Calculated properties

HSE06@PBE gives tetragonal ordered Sn0.5Si0.5O2(110) surface (No. 141) (9.3 Å thick) a calculated band-gap energy of 3.39 eV. DFT (PBEsol) predicts that the (001) surface of MgHg2 (I4/mmm) (8.8 Å film) has a γ_surf of 0.74 J m-2.